First-principles data

* dissociation of gaseous Ni(CO)₂(OH₂) into Ni(CO)(OH₂) and CO: CCSD(T)//ωB97X-D3(BJ) (remark: not checked against measurements; some of this molecule's thresholds have a large triples correction) dissociation energy at 0 K 1.19 eV
* gas-phase dissociation SiPh(OMe)3 → SiPh(OMe)2 + OCH3: PBE0-D3(BJ)//ωB97X-D3(BJ) (remark: not checked against measurements) dissociation energy at 0 K 4.94 eV
* the gas-phase dissociation SnHCl2 → SnCl2 + H: B2GP-PLYP-D3(BJ)//ωB97X-D3(BJ) (remark: not checked against measurements) dissociation energy at 0 K 0.89 eV
* dissociation of gaseous SnH(NH₂) into SnH and NH₂: B2GP-PLYP-D3(BJ)//ωB97X-D3(BJ) (remark: not checked against measurements) dissociation energy at 0 K 3.19 eV
* dissociation of gaseous ZnH(NiPr₂) into ZnH and NiPr₂: r²SCAN-D4//ωB97X-D3(BJ) (remark: not checked against measurements) dissociation energy at 0 K 2.90 eV
* gas-phase dissociation GaCl2(OPh) → GaCl2 + OPh: PBE0-D3(BJ)//ωB97X-D3(BJ) (remark: not checked against measurements) dissociation energy at 0 K 2.75 eV
* the gas-phase dissociation HfClBr3 → HfBr3 + Cl: CCSD(T)//ωB97X-D3(BJ) (remark: not checked against measurements) dissociation energy at 0 K 5.19 eV
* the gas-phase dissociation ZrCpF2 → ZrF2 + Cp: ωB97M-V//ωB97X-D3(BJ) (remark: not checked against measurements; a ground state's spin is unsure) dissociation energy at 0 K 4.69 eV
* F atom loss from gaseous RuF₂Cl to form RuFCl: CCSD(T)//ωB97X-D3(BJ) (remark: not checked against measurements) dissociation energy at 0 K 3.32 eV
* Cl atom loss from gaseous AsOCl₂ to form AsOCl: B2GP-PLYP-D3(BJ)//ωB97X-D3(BJ) (remark: not checked against measurements) dissociation energy at 0 K 1.03 eV
* gas-phase dissociation Htfac → CH3C(O)CHCCF3 + OH, parent molecule: trifluoroacetylacetone (enol): ωB97M-V//ωB97X-D3(BJ) (remark: not checked against measurements) dissociation energy at 0 K 5.19 eV
* dissociation of gaseous SiF₂(OH)₂ into SiF₂(OH) and OH: CCSD(T)//ωB97X-D3(BJ) (remark: not checked against measurements) dissociation energy at 0 K 5.98 eV
* gas-phase dissociation Hf(OMe)4(NCMe) → Hf(OMe)4 + MeCN, NCMe: acetonitrile: ωB97M-V//ωB97X-D3(BJ) (remark: not checked against measurements) dissociation energy at 0 K 0.30 eV
* O atom loss from gaseous PO₂H to form P(O)H: PBE0-D3(BJ)//ωB97X-D3(BJ) (remark: not checked against measurements) dissociation energy at 0 K 5.77 eV
* the gas-phase dissociation Sn(SH)3 → Sn(SH)2 + SH: CCSD(T)//ωB97X-D3(BJ) (remark: not checked against measurements) dissociation energy at 0 K 1.19 eV
* F atom loss from gaseous GaFI to form GaI: CCSD(T)//ωB97X-D3(BJ) (remark: not checked against measurements) dissociation energy at 0 K 3.27 eV
* the gas-phase dissociation TaO(OMe)2 → Ta(OMe)2 + O: CCSD(T)//ωB97X-D3(BJ) (remark: not checked against measurements; a ground state's spin is unsure) dissociation energy at 0 K 7.69 eV
* gas-phase dissociation BMe(NMe2)2 → BMe(NMe2) + NMe2: B2GP-PLYP-D3(BJ)//ωB97X-D3(BJ) (remark: not checked against measurements) dissociation energy at 0 K 4.59 eV
* H atom loss from gaseous B(O)H to form BO: ωB97M-V//ωB97X-D3(BJ) (remark: not checked against measurements) dissociation energy at 0 K 4.85 eV
* gas-phase dissociation IrCp(CO)(OH2) → Ir(CO)(OH2) + Cp: r²SCAN-D4//ωB97X-D3(BJ) (remark: not checked against measurements) dissociation energy at 0 K 2.76 eV
* Br atom loss from gaseous SiBr₂I to form SiBrI: ωB97M-V//ωB97X-D3(BJ) (remark: not checked against measurements) dissociation energy at 0 K 2.06 eV
* the gas-phase dissociation SiEtF2 → SiF2 + C2H5: CCSD(T)//ωB97X-D3(BJ) (remark: not checked against measurements) dissociation energy at 0 K 1.60 eV
* F atom loss from gaseous IrF₃Cl to form IrF₂Cl: PBE0-D3(BJ)//ωB97X-D3(BJ) (remark: not checked against measurements) dissociation energy at 0 K 3.48 eV
* I atom loss from gaseous CoOI₂ to form CoOI: PBE0-D3(BJ)//ωB97X-D3(BJ) (remark: not checked against measurements; a ground state's spin is unsure; an electronic state is unsure) dissociation energy at 0 K 0.82 eV
* the gas-phase dissociation iPrCpH → C5H5 (SMILES [C]1=CC=CC1) + iPr, parent molecule: 1-isopropylcyclopentadiene: B2GP-PLYP-D3(BJ)//ωB97X-D3(BJ) (remark: not checked against measurements) dissociation energy at 0 K 4.45 eV
* Cl atom loss from gaseous RhCl(CO)₂ to form Rh(CO)₂: B2GP-PLYP-D3(BJ)//ωB97X-D3(BJ) (remark: not checked against measurements) dissociation energy at 0 K 3.64 eV
* gas-phase dissociation SnMe3Ph → SnMe3 + Ph: PBE0-D3(BJ)//ωB97X-D3(BJ) (remark: not checked against measurements) dissociation energy at 0 K 3.30 eV
* the gas-phase dissociation TiCl3(NHMe) → TiCl3 + NHMe: r²SCAN-D4//ωB97X-D3(BJ) (remark: not checked against measurements) dissociation energy at 0 K 3.34 eV
* gas-phase dissociation CoCp(CO)(PH3) → CoCp(CO) + PH3: r²SCAN-D4//ωB97X-D3(BJ) (remark: not checked against measurements; the double hybrid and the other functionals disagree) dissociation energy at 0 K 1.29 eV
* gas-phase dissociation AlMe2(StBu) → AlMe2 + StBu: r²SCAN-D4//ωB97X-D3(BJ) (remark: not checked against measurements) dissociation energy at 0 K 3.82 eV
* the gas-phase dissociation HfCp(OMe)3 → Hf(OMe)3 + Cp: PBE0-D3(BJ)//ωB97X-D3(BJ) (remark: not checked against measurements) dissociation energy at 0 K 4.05 eV
* the gas-phase dissociation RuH2(CO)3 → RuH2(CO)2 + CO: ωB97M-V//ωB97X-D3(BJ) (remark: not checked against measurements) dissociation energy at 0 K 1.48 eV